First-principles data

An In atom (neighbours O at 2.00, 2.06, 2.08 and 2.12 Å; nearest metal Ga at 3.15 Å; 2.1 Å from the defect) at an O vacancy (charge +2; the missing O was bonded to 3 In and 1 Zn; nearest metals In at 2.1 Å, Zn at 2.1 Å, In at 2.3 Å, In at 2.7 Å and In at 3.3 Å) in In-Ga-Zn oxide (amorphous, 2:1:2 metal atomic ratio) was studied in r²SCAN ΔSCF (remark: not checked against measurements; a learned potential made the glass; without the cell's charged background, about 0.2 eV higher per unit of positive charge), where its ΔE_B(In 3d) with respect to the pristine-film In average equals 0.56 eV.

An In atom (neighbours O at 2.13, 2.19, 2.20, 2.20 and 2.27 Å; H at 1.94 Å; nearest metal Zn at 3.15 Å; 1.94 Å from the defect) at an O vacancy holding two H (charge +2; as one H on metal and a hydroxyl; the missing O was bonded to 3 In and 1 Ga; nearest metals In at 2.1 Å, In at 2.2 Å, Ga at 2.3 Å, In at 2.4 Å and Ga at 3.4 Å) in amorphous InGaZnO4 was studied in HSE06 ΔSCF on r²SCAN geometries (remark: not checked against measurements; a learned potential made the glass; without the cell's charged background, about 0.2 eV higher per unit of positive charge), where its ΔE_B(In 3d) with respect to the pristine-film In average equals 0.11 eV.

An In atom (with a share of the trapped electrons; neighbours O at 2.10, 2.25, 2.28 and 2.29 Å; nearest metal In at 2.78 Å; 4.9 Å from the defect) at interstitial H (charge -1; as a hydroxyl; nearest metals Zn at 2.5 Å, Ga at 2.5 Å, Zn at 2.5 Å, In at 2.6 Å and In at 2.8 Å) in In-Ga-Zn oxide (amorphous, 3:1:1 metal atomic ratio) was studied in LAK ΔSCF on r²SCAN geometries (remark: not checked against measurements; a learned potential made the glass; it may ionize in a larger cell; metals trap two of the electrons, and in HSE06 such forms are almost never as stable as charge +1; includes a lasting rearrangement of the glass; without the cell's charged background, about 0.2 eV higher per unit of positive charge), where its ΔE_B(In 3d) with respect to the pristine-film In average equals -0.28 eV.

Within HSE06 ΔSCF on r²SCAN geometries, an In atom (with a share of the trapped electrons; neighbours O at 2.10, 2.12, 2.13 and 2.42 Å; nearest metal In at 2.67 Å; 2.7 Å from the defect) at interstitial H (charge -1; as a hydroxyl; nearest metals Zn at 2.5 Å, Ga at 2.6 Å, Zn at 2.6 Å, Zn at 2.6 Å and In at 2.7 Å) in In-Ga-Zn oxide (amorphous, 3:1:2 metal atomic ratio) (remark: not checked against measurements; a learned potential made the glass; it may ionize in a larger cell; metals trap two of the electrons, and in HSE06 such forms are almost never as stable as charge +1; includes a lasting rearrangement of the glass; without the cell's charged background, about 0.2 eV higher per unit of positive charge) is found to have a ΔE_B(In 3d) with respect to the pristine-film In average of -0.15 eV.

Within r²SCAN ΔSCF, an In atom (neighbours O at 2.13, 2.13, 2.18, 2.22, 2.23 and 2.29 Å; nearest metal Ga at 3.10 Å) in In-Ga-Zn oxide (amorphous, 10:1:1 metal atomic ratio) (no defects, quench #2) (remark: not checked against measurements; a learned potential made the glass) is found to have a ΔE_B(In 3d) with respect to the pristine-film In average of 0.16 eV.

Within r²SCAN ΔSCF, an In atom (with a share of the trapped electrons; neighbours O at 2.07, 2.18, 2.22, 2.31 and 2.48 Å; nearest metal In at 2.87 Å; 4.16 Å from the defect) at interstitial H (charge -1; as a hydroxyl; nearest metals Zn at 2.5 Å, Ga at 2.5 Å, In at 2.7 Å, In at 2.8 Å and Ga at 3.0 Å) in amorphous In-Ga-Zn oxide (In:Ga:Zn = 3:2:1) (remark: not checked against measurements; a learned potential made the glass; metals trap two of the electrons, and in HSE06 such forms are almost never as stable as charge +1; without the cell's charged background, about 0.2 eV higher per unit of positive charge) is found to have a ΔE_B(In 3d) with respect to the pristine-film In average of -0.16 eV.

Within LAK ΔSCF on r²SCAN geometries, an In atom (neighbours O at 2.10, 2.10, 2.13, 2.22 and 2.23 Å; H at 2.02 Å; nearest metal Zn at 3.26 Å; 2.02 Å from the defect) at interstitial H (charge -1; as H on metal; nearest metals In at 2.0 Å, In at 2.0 Å, Zn at 2.4 Å, Zn at 2.8 Å and In at 3.6 Å) in In-Ga-Zn oxide (amorphous, 5:1:3 metal atomic ratio) (remark: not checked against measurements; a learned potential made the glass; usually not the lowest form at this charge; without the cell's charged background, about 0.2 eV higher per unit of positive charge) is found to have a ΔE_B(In 3d) with respect to the pristine-film In average of -0.40 eV.

An In atom (with a share of the trapped electrons; neighbours O at 2.09, 2.20, 2.21 and 2.30 Å; nearest metal In at 2.90 Å; 2.8 Å from the defect) at an O vacancy holding one H (charge -1; as H on metal; the missing O was bonded to 3 In and 1 Zn; nearest metals Zn at 1.9 Å, In at 2.2 Å, In at 2.2 Å, In at 2.8 Å and Zn at 3.5 Å) in In-Ga-Zn oxide (amorphous, 2:1:1 metal atomic ratio) was studied in HSE06 ΔSCF on r²SCAN geometries (remark: not checked against measurements; a learned potential made the glass; it may ionize in a larger cell; metals trap two of the electrons, and in HSE06 such forms are almost never as stable as charge +1; without the cell's charged background, about 0.2 eV higher per unit of positive charge), where its ΔE_B(In 3d) with respect to the pristine-film In average equals -0.17 eV.

Within PBEsol ΔSCF on HSE06 geometries, an In atom (bonded to 6 O at 2.09 to 2.38 Å; 5.1 Å into the amorphous In2O3 from the interface) in a stack of a-HfO2 on a-In2O3 (remark: atoms' shifts narrowly missed their lab check; one small model of the interface) is found to have an indium 3d binding energy minus its average over the interior of the amorphous In2O3 layer of -0.26 eV, an In 3d BE shift due to initial-state effects, relative to the average BE inside the a-In2O3 layer of -0.27 eV and a final-state contribution to the In 3d core-level shift relative to the mean line inside the amorphous In2O3 of 0.01 eV.

Within HSE06 ΔSCF on r²SCAN geometries, an In atom (with a share of the trapped electrons; neighbours O at 2.16, 2.17, 2.19, 2.20 and 2.61 Å; nearest metal In at 2.96 Å; 3.96 Å from the defect) at an O vacancy holding one H (charge -1; as H on metal; the missing O was bonded to 1 In, 1 Ga and 2 Zn; nearest metals Zn at 1.9 Å, Zn at 1.9 Å, In at 2.5 Å, Ga at 2.9 Å and In at 3.4 Å) in In-Ga-Zn oxide (amorphous, 1:1:2 metal atomic ratio) (remark: not checked against measurements; a learned potential made the glass; it may ionize in a larger cell; metals trap two of the electrons, and in HSE06 such forms are almost never as stable as charge +1; includes a lasting rearrangement of the glass; without the cell's charged background, about 0.2 eV higher per unit of positive charge) is found to have a ΔE_B(In 3d) with respect to the pristine-film In average of 0.00 eV.

Within LAK ΔSCF on r²SCAN geometries, the metal atom (of those within 4 Å) whose 1s level changes most at an O vacancy (charge +2) in non-crystalline In-Ga oxide of metal composition In:Ga = 3:1 (remark: not checked against measurements; a learned potential made the glass; without the cell's charged background, about 0.2 eV higher per unit of positive charge; some sites include a lasting rearrangement of the glass) is found to have an average In 3d chemical shift for indium bonded to 5 O (7 sites, relative to the mean indium binding energy in the defect-free film) of 0.20 eV and an average In 3d chemical shift for indium bonded to 6 O (3 sites, relative to the mean indium binding energy in the defect-free film) of 0.37 eV.

Within HSE06 ΔSCF on r²SCAN geometries, the nearest metal to an H on metal at an O vacancy holding two H (charge +2) in glassy In2O3 (remark: not checked against measurements; a learned potential made the glass; without the cell's charged background, about 0.2 eV higher per unit of positive charge) is found to have a mean In 3d core-level binding-energy shift over 4 In sites (relative to the In mean in the defect-free film) of 0.31 eV, an In 3d BE shift vs. the defect-free film's In mean (lowest of 4 In sites) of 0.06 eV and an In 3d core-level binding energy shift relative to the In average in the defect-free film (maximum over 4 sites where the atom is In) of 0.51 eV.

An In atom (bonded to 6 O at 2.03 to 2.48 Å; 3.9 Å from the defect's centre; 3.6 Å into the amorphous InGa3Zn2O8 from the interface) at C on O's site with added H (charge +3; 0.7 Å into the amorphous InGa3Zn2O8 from the interface) in a stack of a-HfO2 on a-InGa3Zn2O8 was studied in r²SCAN ΔSCF on HSE06 geometries (remark: atoms' shifts narrowly missed their lab check; one small model of the interface; includes a wider rearrangement of the stack; atoms move off their sites; a lower structure may be missing), where its In 3d core-level shift (CLS) referenced to the same atom in the defect-free cell equals 0.56 eV.

An In atom (with a share of the trapped electrons; neighbours O at 2.09, 2.10 and 2.13 Å; nearest metal Zn at 2.59 Å; 1.66 Å from the defect) at an O vacancy (charge 0; the missing O was bonded to 1 In and 2 Zn; nearest metals In at 1.7 Å, Zn at 1.7 Å, Zn at 2.6 Å, In at 3.5 Å and In at 3.6 Å) in non-crystalline In-Zn oxide of metal composition In:Zn = 5:1 was studied in r²SCAN ΔSCF (remark: not checked against measurements; a learned potential made the glass), where its ΔE_B(In 3d) with respect to the pristine-film In average equals -0.58 eV.

Within PBEsol ΔSCF on HSE06 geometries, an In atom (bonded to 4 O at 1.95 to 2.19 Å; 3.0 Å from the defect's centre; 0.4 Å into the amorphous SiO2 from the interface) at an O vacancy with added F (charge +1; 1.3 Å into the amorphous InGaZnO4 from the interface) in a stack of amorphous SiO2 on amorphous InGaZnO4 (remark: atoms' shifts narrowly missed their lab check; one small model of the interface; includes a wider rearrangement of the stack; includes this model's interface dipole) is found to have a ΔE_B(In 3d) referenced to the average line position inside the a-InGaZnO4 layer without the defect of 0.86 eV, an initial-state term of the In 3d XPS chemical shift, measured from the mean peak position within the amorphous InGaZnO4 layer of the model without the defect of 0.57 eV and a core-hole relaxation contribution to the In 3d chemical shift vs. the defect-free a-InGaZnO4 interior average of 0.29 eV.

Within HSE06 ΔSCF on r²SCAN geometries, an In atom (neighbours O at 2.04, 2.07, 2.11, 2.19 and 2.34 Å; nearest metal Ga at 3.31 Å; 2.31 Å from the defect) at an O vacancy (charge +2; the missing O was bonded to 3 In; nearest metals In at 2.3 Å, In at 2.4 Å, In at 2.7 Å, Ga at 3.0 Å and Zn at 3.1 Å) in In-Ga-Zn oxide (amorphous, 4:2:3 metal atomic ratio) (remark: not checked against measurements; a learned potential made the glass; includes a lasting rearrangement of the glass; without the cell's charged background, about 0.2 eV higher per unit of positive charge) is found to have a ΔE_B(In 3d) with respect to the pristine-film In average of 0.67 eV.

Within r²SCAN ΔSCF, an In atom (with a share of the trapped electrons; neighbours O at 2.11, 2.14, 2.14 and 2.60 Å; nearest metal In at 2.75 Å; 3.91 Å from the defect) at an O vacancy holding one H (charge -1; as H on metal; the missing O was bonded to 4 Ga; nearest metals Ga at 1.7 Å, Ga at 2.0 Å, Ga at 2.2 Å, Ga at 2.2 Å and Ga at 3.3 Å) in amorphous In-Ga oxide (In:Ga = 1:2) (remark: not checked against measurements; a learned potential made the glass; it may ionize in a larger cell; metals trap two of the electrons, and in HSE06 such forms are almost never as stable as charge +1; without the cell's charged background, about 0.2 eV higher per unit of positive charge) is found to have a ΔE_B(In 3d) with respect to the pristine-film In average of -0.93 eV.

An In atom (neighbours O at 2.12, 2.15, 2.19, 2.20, 2.22 and 2.35 Å; nearest metal Zn at 2.92 Å) in amorphous In-Ga-Zn oxide (In:Ga:Zn = 2:2:1) (defect-free, quenched sample 3) was studied in r²SCAN ΔSCF (remark: not checked against measurements; a learned potential made the glass), where its ΔE_B(In 3d) with respect to the pristine-film In average equals -0.26 eV.

An In atom (neighbours O at 2.06, 2.08, 2.09, 2.23 and 2.24 Å; nearest metal Zn at 3.21 Å; 2.33 Å from the defect) at an O vacancy (charge +2; the missing O was bonded to 2 In, 1 Ga and 1 Zn; nearest metals Ga at 2.3 Å, In at 2.3 Å, In at 2.5 Å, Zn at 2.7 Å and In at 3.6 Å) in amorphous In-Ga-Zn oxide (In:Ga:Zn = 4:1:1) was studied in r²SCAN ΔSCF (remark: not checked against measurements; a learned potential made the glass; includes a lasting rearrangement of the glass; without the cell's charged background, about 0.2 eV higher per unit of positive charge), where its ΔE_B(In 3d) with respect to the pristine-film In average equals 0.04 eV.

Within r²SCAN ΔSCF, an In atom (with a share of the trapped electrons; neighbours O at 2.16, 2.16 and 2.17 Å; nearest metal Ga at 2.75 Å; 1.55 Å from the defect) at an O vacancy (charge 0; the missing O was bonded to 1 In and 2 Ga; nearest metals In at 1.6 Å, Ga at 1.7 Å, Ga at 2.1 Å, Ga at 3.5 Å and Ga at 3.7 Å) in In-Ga-Zn oxide (amorphous, 1:2:1 metal atomic ratio) (remark: not checked against measurements; a learned potential made the glass) is found to have a ΔE_B(In 3d) with respect to the pristine-film In average of -0.75 eV.

The metal atom (of those within 4 Å) whose 1s level changes most at interstitial H (charge +1) in In-Ga-Zn oxide (amorphous, 1:1:4 metal atomic ratio) was studied in r²SCAN ΔSCF (remark: not checked against measurements; a learned potential made the glass; without the cell's charged background, about 0.2 eV higher per unit of positive charge; most sites include a lasting rearrangement of the glass), where its mean In 3d core-level binding-energy shift over 4 In sites (relative to the In mean in the defect-free film) equals 0.42 eV, its In 3d BE shift vs. the defect-free film's In mean (lowest of 4 In sites) equals 0.11 eV and its In 3d core-level binding energy shift relative to the In average in the defect-free film (maximum over 4 sites where the atom is In) equals 0.72 eV.

Within HSE06 ΔSCF on r²SCAN geometries, an In atom (with a share of the trapped electrons; neighbours O at 2.18, 2.25 and 2.27 Å; nearest metal Zn at 2.56 Å; 3.16 Å from the defect) at an O vacancy holding one H (charge -1; as H on metal; the missing O was bonded to 2 In and 2 Zn; nearest metals Zn at 1.9 Å, In at 2.1 Å, In at 2.1 Å, Zn at 2.5 Å and In at 3.2 Å) in amorphous In-Ga-Zn oxide (In:Ga:Zn = 5:1:6) (remark: not checked against measurements; a learned potential made the glass; it may ionize in a larger cell; metals trap two of the electrons, and in HSE06 such forms are almost never as stable as charge +1; without the cell's charged background, about 0.2 eV higher per unit of positive charge) is found to have a ΔE_B(In 3d) with respect to the pristine-film In average of -0.46 eV.